Simulation summary

| compound | symmetry | case | functional | work function [eV] |
|---|---|---|---|---|
| Hf2Nb2C3 | C2/m | (001) slab, 10.7 Å film | HSE06 | 3.5 |
| ZrTiB4 | P6/mmm | (11-20) slab, 6.2 Å film | r2SCAN | 4.2 |